Simulation summary

With HSE06 on r²SCAN geometries, we obtain for an O atom (bonded to 1 In, 1 Ga and 1 Zn; to 2 In and 1 Ga without the defect; 1.79 Å from the defect) at an O vacancy (charge +2; the missing O was bonded to 2 Ga and 1 Zn; nearest metals Zn at 1.9 Å, Ga at 2.1 Å, Ga at 2.7 Å, In at 3.6 Å and Ga at 3.8 Å) in InGaZnO$_4$ in the amorphous phase (remark: such values missed their lab check; a learned potential made the glass; includes a lasting rearrangement of the glass) a NQCC C_Q for ¹⁷O of 5.83 MHz.

With HSE06 on r²SCAN geometries, we obtain for an O atom (bonded to 3 In and 2 Zn; to 2 In and 2 Zn without the defect; 3.70 Å from the defect) at an O vacancy holding one H (charge -1; as H on metal; the missing O was bonded to 1 In and 3 Zn; nearest metals In at 1.9 Å, Zn at 1.9 Å, Zn at 2.3 Å, Zn at 2.4 Å and Zn at 3.6 Å) in a-InZnO (In:Zn = 1:2) (remark: such values missed their lab check; a learned potential made the glass; it may ionize in a larger cell; metals trap two of the electrons, and in HSE06 such forms are almost never as stable as charge +1) a NQCC C_Q for ¹⁷O of -1.94 MHz.

Calculations on an O atom (bonded to 1 Ga and 3 Zn; 3.12 Å from the defect) at an O vacancy holding one H (charge -1; as H on metal; the missing O was bonded to 1 In, 1 Ga and 1 Zn; nearest metals Ga at 2.0 Å, In at 2.1 Å, Zn at 2.4 Å, In at 3.2 Å and Zn at 3.5 Å) in amorphous In-Ga-Zn oxide (In:Ga:Zn = 1:1:4) with r²SCAN (remark: such values missed their lab check; a learned potential made the glass; it may ionize in a larger cell; metals trap two of the electrons, and in HSE06 such forms are almost never as stable as charge +1) yield a NQCC C_Q for ¹⁷O of -2.57 MHz and a quadrupole asymmetry parameter η of 0.47.

With LAK on r²SCAN geometries, we obtain for an O atom (bonded to 3 In and 1 Ga; 2.68 Å from the defect) at interstitial H (charge +1; as a hydroxyl; nearest metals In at 2.5 Å, In at 2.6 Å, In at 2.7 Å, In at 2.9 Å and In at 3.1 Å) in amorphous InGaZnO_x (In/Ga/Zn molar ratio 10/1/1) (remark: such values missed their lab check; a learned potential made the glass; includes a lasting rearrangement of the glass) a NQCC C_Q for ¹⁷O of -2.03 MHz.

With LAK on r²SCAN geometries, we obtain for an O atom (bonded to 1 Ga and 3 Zn; 3.40 Å from the defect) at an O vacancy holding two H (charge +2; as one H on metal and a hydroxyl; the missing O was bonded to 4 Zn; nearest metals Zn at 2.1 Å, Zn at 2.2 Å, Zn at 2.3 Å, Zn at 2.8 Å and Zn at 3.7 Å) in amorphous Ga-Zn oxide (Ga:Zn = 1:5) (remark: such values missed their lab check; a learned potential made the glass) a NQCC C_Q for ¹⁷O of -1.44 MHz.

With r²SCAN, we obtain for an O atom (of a hydroxyl; neighbours Ga at 1.90 Å (which has 5 O), Ga at 2.00 Å (6 O); H at 0.963 Å; 0.96 Å from the defect) at interstitial H (charge -1; as a hydroxyl; nearest metals Ga at 2.4 Å, Ga at 2.4 Å, Ga at 2.5 Å, In at 2.7 Å and In at 2.9 Å) in amorphous In-Ga-Zn oxide (In:Ga:Zn = 1:4:1) (remark: such values missed their lab check; a learned potential made the glass; metals trap two of the electrons, and in HSE06 such forms are almost never as stable as charge +1; includes a lasting rearrangement of the glass; the sign means little, as η is near 1) a NQCC C_Q for ¹⁷O of 7.61 MHz and a quadrupole asymmetry parameter η of 0.81.

Calculations on an O atom (bonded to 2 In and 1 Ga; 2.80 Å from the defect) at interstitial H (charge -1; as H on metal; nearest metals In at 1.8 Å, Ga at 2.7 Å, In at 2.9 Å, Ga at 3.3 Å and Ga at 3.7 Å) in amorphous InGaZnO_x (In/Ga/Zn molar ratio 2/2/1) with HSE06 on r²SCAN geometries (remark: such values missed their lab check; a learned potential made the glass; usually not the lowest form at this charge; includes a lasting rearrangement of the glass) yield a NQCC C_Q for ¹⁷O of 4.58 MHz.

With r²SCAN, we obtain for an O atom (bonded to 1 In and 2 Ga; 2.70 Å from the defect) at interstitial H (charge -1; as H on metal; nearest metals Ga at 1.6 Å, Ga at 2.1 Å, Zn at 2.9 Å, Ga at 3.2 Å and Ga at 3.2 Å) in amorphous InGaZnO_x (In/Ga/Zn molar ratio 2/1/2) (remark: such values missed their lab check; a learned potential made the glass; usually not the lowest form at this charge) a NQCC C_Q for ¹⁷O of 5.77 MHz and a quadrupole asymmetry parameter η of 0.24.